With r2SCAN, we obtain for a Zn atom (bonded to 4 O; 3.83 Å from the defect) at interstitial H (charge +1; as a hydroxyl; nearest metals Ga at 2.4 Å, Zn at 2.5 Å, Zn at 2.6 Å, Ga at 2.8 Å and Ga at 3.1 Å) in a-GaZnO (Ga:Zn = 2:1) (remark: not checked against measurements; a learned potential made the glass; without the cell's charged background, about 0.2 eV higher per unit of positive charge; with the core hole its sign may differ) a ΔE_B(Zn 1s, initial state) with respect to the pristine-film Zn average of -0.31 eV and a Zn 1s binding energy shift without final-state effects, relative to the same atom in the absence of the defect of 0.11 eV. Calculations on a Zn atom (neighbours O at 1.97, 1.99 and 2.08 Å; H at 1.60 Å; nearest metal Zn at 2.88 Å; 1.6 Å from the defect) at an O vacancy holding one H (charge -1; as H on metal; the missing O was bonded to 1 In and 2 Zn; nearest metals Zn at 1.7 Å, Zn at 1.9 Å, In at 2.3 Å, Ga at 3.3 Å and Ga at 3.7 Å) in a-InGaZnO (In:Ga:Zn = 1:2:1) with r2SCAN (remark: not checked against measurements; a learned potential made the glass; metals trap two of the electrons, and in HSE06 such forms are almost never as stable as charge +1; without the cell's charged background, about 0.2 eV higher per unit of positive charge; with the core hole its sign may differ) yield a ΔE_B(Zn 1s, initial state) with respect to the pristine-film Zn average of 0.64 eV and a Zn 1s binding energy shift without final-state effects, relative to the same atom in the absence of the defect of 0.73 eV. With r2SCAN, we obtain for a Zn atom (bonded to 3 O; to 4 O without the defect; 1.60 Å from the defect) at an O vacancy with one H 3.1 Å away (charge -1; as H on metal; the missing O was bonded to 1 In, 2 Ga and 1 Zn; the metals nearest to the vacant site are Zn at 1.6 Å, In at 2.0 Å, Ga at 2.3 Å, In at 3.2 Å and Ga at 3.4 Å) in amorphous InGaZnO4 of low density (5.24 g/cm³) (remark: not checked against measurements; a learned potential made the glass; it may ionize in a larger cell; metals trap two of the electrons, and in HSE06 such forms are almost never as stable as charge +1; without the cell's charged background, about 0.2 eV higher per unit of positive charge; with the core hole its sign may differ) a ΔE_B(Zn 1s, initial state) with respect to the pristine-film Zn average of 0.37 eV and a Zn 1s binding energy shift without final-state effects, relative to the same atom in the absence of the defect of 0.76 eV. With r2SCAN, we obtain for a Zn atom (bonded to 4 O; 3.68 Å from the defect) at an O vacancy (charge 0; the missing O was bonded to 2 Ga and 1 Zn; nearest metals Zn at 1.5 Å, Ga at 1.9 Å, Ga at 2.4 Å, Ga at 2.9 Å and Zn at 3.2 Å) in amorphous Ga-Zn oxide (Ga:Zn = 1:2) (remark: not checked against measurements; a learned potential made the glass; includes a lasting rearrangement of the glass; with the core hole its sign may differ) a ΔE_B(Zn 1s, initial state) with respect to the pristine-film Zn average of 0.07 eV and a Zn 1s binding energy shift without final-state effects, relative to the same atom in the absence of the defect of 0.16 eV. Calculations on a Zn atom (bonded to 5 O; 2.56 Å from the defect) at interstitial H (charge +1; as a hydroxyl; nearest metals Zn at 2.2 Å, Zn at 2.4 Å, Zn at 2.5 Å, Zn at 2.6 Å and Zn at 3.0 Å) in a-InZnO (In:Zn = 1:5) with r2SCAN (remark: not checked against measurements; a learned potential made the glass; includes a lasting rearrangement of the glass; without the cell's charged background, about 0.2 eV higher per unit of positive charge; with the core hole its sign may differ) yield a ΔE_B(Zn 1s, initial state) with respect to the pristine-film Zn average of -0.07 eV and a Zn 1s binding energy shift without final-state effects, relative to the same atom in the absence of the defect of 0.02 eV. Calculations on a Zn atom (neighbours O at 2.00, 2.01, 2.09 and 2.21 Å; H at 1.71 Å; nearest metal Zn at 2.85 Å; 1.71 Å from the defect) at interstitial H (charge -1; as H on metal; nearest metals Zn at 1.7 Å, In at 1.9 Å, Zn at 2.2 Å, Zn at 3.3 Å and Zn at 3.3 Å) in a-InGaZnO (In:Ga:Zn = 5:1:6) with r2SCAN (remark: not checked against measurements; a learned potential made the glass; usually not the lowest form at this charge; without the cell's charged background, about 0.2 eV higher per unit of positive charge; with the core hole its sign may differ) yield a ΔE_B(Zn 1s, initial state) with respect to the pristine-film Zn average of 0.33 eV and a Zn 1s binding energy shift without final-state effects, relative to the same atom in the absence of the defect of -0.57 eV. Calculations on a Zn atom (bonded to 5 O; 3.77 Å from the defect) at interstitial H (charge -1; as H on metal; nearest metals Zn at 1.6 Å, Zn at 1.9 Å, Ga at 2.5 Å, Zn at 2.6 Å and Ga at 3.0 Å) in a-InGaZnO (In:Ga:Zn = 1:1:2) with r2SCAN (remark: not checked against measurements; a learned potential made the glass; usually not the lowest form at this charge; without the cell's charged background, about 0.2 eV higher per unit of positive charge; with the core hole its sign may differ) yield a ΔE_B(Zn 1s, initial state) with respect to the pristine-film Zn average of -0.39 eV and a Zn 1s binding energy shift without final-state effects, relative to the same atom in the absence of the defect of -0.09 eV. With r2SCAN, we obtain for a Zn atom (bonded to 4 O; 2.78 Å from the defect) at interstitial H (charge -1; as H on metal; nearest metals Zn at 1.8 Å, Zn at 1.8 Å, Zn at 2.6 Å, Zn at 2.8 Å and Zn at 2.8 Å) in amorphous Ga-Zn oxide (Ga:Zn = 1:5) (remark: not checked against measurements; a learned potential made the glass; usually not the lowest form at this charge; without the cell's charged background, about 0.2 eV higher per unit of positive charge; with the core hole its sign may differ) a ΔE_B(Zn 1s, initial state) with respect to the pristine-film Zn average of -0.56 eV and a Zn 1s binding energy shift without final-state effects, relative to the same atom in the absence of the defect of -0.10 eV. With r2SCAN, we obtain for a Zn atom (bonded to 4 O; 3.91 Å from the defect) at an O vacancy (charge +2; the missing O was bonded to 2 Ga and 1 Zn; nearest metals Ga at 1.7 Å, Ga at 2.3 Å, Zn at 2.5 Å, Ga at 3.4 Å and Zn at 3.7 Å) in amorphous In-Ga-Zn oxide (In:Ga:Zn = 2:3:1) (remark: not checked against measurements; a learned potential made the glass; includes a lasting rearrangement of the glass; without the cell's charged background, about 0.2 eV higher per unit of positive charge; with the core hole its sign may differ) a ΔE_B(Zn 1s, initial state) with respect to the pristine-film Zn average of 0.22 eV and a Zn 1s binding energy shift without final-state effects, relative to the same atom in the absence of the defect of 0.15 eV. Calculations on a Zn atom (bonded to 4 O; 3.79 Å from the defect) at an O vacancy holding two H (charge 0; as two H on metals; the missing O was bonded to 1 In, 1 Ga and 2 Zn; nearest metals Zn at 1.9 Å, Zn at 2.0 Å, In at 2.2 Å, Ga at 2.3 Å and Ga at 3.6 Å) in a-InGaZnO (In:Ga:Zn = 1:4:1) with r2SCAN (remark: not checked against measurements; a learned potential made the glass; includes a lasting rearrangement of the glass; with the core hole its sign may differ) yield a ΔE_B(Zn 1s, initial state) with respect to the pristine-film Zn average of -0.15 eV and a Zn 1s binding energy shift without final-state effects, relative to the same atom in the absence of the defect of -0.08 eV. With r2SCAN, we obtain for a Zn atom (neighbours O at 1.93, 1.96, 2.00 and 2.01 Å; nearest metal Zn at 2.77 Å; 2.16 Å from the defect) at an O vacancy (charge +2; the missing O was bonded to 2 Ga and 2 Zn; nearest metals Ga at 2.1 Å, Zn at 2.2 Å, Zn at 2.4 Å, Ga at 2.4 Å and Zn at 3.2 Å) in a-InGaZnO (In:Ga:Zn = 2:1:3) (remark: not checked against measurements; a learned potential made the glass; without the cell's charged background, about 0.2 eV higher per unit of positive charge; with the core hole its sign may differ) a ΔE_B(Zn 1s, initial state) with respect to the pristine-film Zn average of 0.14 eV and a Zn 1s binding energy shift without final-state effects, relative to the same atom in the absence of the defect of 0.72 eV. Calculations on a Zn atom (bonded to 5 O; 3.14 Å from the defect) at an O vacancy (charge +2; the missing O was bonded to 3 Ga; nearest metals Ga at 2.2 Å, Ga at 2.5 Å, Ga at 2.6 Å, Ga at 3.1 Å and Zn at 3.1 Å) in amorphous Ga-Zn oxide (Ga:Zn = 5:1) with r2SCAN (remark: not checked against measurements; a learned potential made the glass; without the cell's charged background, about 0.2 eV higher per unit of positive charge; with the core hole its sign may differ) yield a ΔE_B(Zn 1s, initial state) with respect to the pristine-film Zn average of 0.11 eV and a Zn 1s binding energy shift without final-state effects, relative to the same atom in the absence of the defect of -0.16 eV. With r2SCAN, we obtain for a Zn atom (bonded to 5 O; to 4 O without the defect; 3.86 Å from the defect) at an O vacancy (charge +2; the missing O was bonded to 4 In; nearest metals In at 2.3 Å, In at 2.5 Å, In at 2.7 Å, In at 2.8 Å and Zn at 3.1 Å) in a-InZnO (In:Zn = 1:1) (remark: not checked against measurements; a learned potential made the glass; includes a lasting rearrangement of the glass; without the cell's charged background, about 0.2 eV higher per unit of positive charge; with the core hole its sign may differ) a ΔE_B(Zn 1s, initial state) with respect to the pristine-film Zn average of -0.05 eV and a Zn 1s binding energy shift without final-state effects, relative to the same atom in the absence of the defect of 0.12 eV. With r2SCAN, we obtain for a Zn atom (bonded to 5 O; 3.68 Å from the defect) at an O vacancy holding one H (charge +1; as H on metal; the missing O was bonded to 1 Ga and 2 Zn; nearest metals Zn at 1.8 Å, Ga at 1.8 Å, Ga at 2.8 Å, Zn at 2.9 Å and Zn at 3.4 Å) in amorphous In-Ga-Zn oxide (In:Ga:Zn = 1:3:6) (remark: not checked against measurements; a learned potential made the glass; without the cell's charged background, about 0.2 eV higher per unit of positive charge; with the core hole its sign may differ) a ΔE_B(Zn 1s, initial state) with respect to the pristine-film Zn average of 0.32 eV and a Zn 1s binding energy shift without final-state effects, relative to the same atom in the absence of the defect of 0.05 eV. Calculations on a Zn atom (bonded to 4 O; 2.41 Å from the defect) at an O vacancy with one H 3.7 Å away (charge -1; as H on metal; the missing O was bonded to 4 Zn; the metals nearest to the vacant site are Zn at 1.3 Å, Zn at 1.7 Å, Zn at 1.7 Å, Zn at 2.8 Å and In at 3.3 Å) in amorphous In-Zn oxide (In:Zn = 1:3) with r2SCAN (remark: not checked against measurements; a learned potential made the glass; it may ionize in a larger cell; metals trap two of the electrons, and in HSE06 such forms are almost never as stable as charge +1; includes a lasting rearrangement of the glass; without the cell's charged background, about 0.2 eV higher per unit of positive charge; with the core hole its sign may differ) yield a ΔE_B(Zn 1s, initial state) with respect to the pristine-film Zn average of 0.02 eV and a Zn 1s binding energy shift without final-state effects, relative to the same atom in the absence of the defect of 0.13 eV. With r2SCAN, we obtain for a Zn atom (bonded to 4 O; to 5 O without the defect; 2.03 Å from the defect) at an O vacancy (charge +2; the missing O was bonded to 2 In, 1 Ga and 1 Zn; nearest metals Zn at 2.0 Å, Ga at 2.5 Å, In at 2.6 Å, In at 2.7 Å and Ga at 2.8 Å) in a-InGaZnO (In:Ga:Zn = 2:1:2) (remark: not checked against measurements; a learned potential made the glass; without the cell's charged background, about 0.2 eV higher per unit of positive charge; with the core hole its sign may differ) a ΔE_B(Zn 1s, initial state) with respect to the pristine-film Zn average of -0.21 eV and a Zn 1s binding energy shift without final-state effects, relative to the same atom in the absence of the defect of 0.32 eV.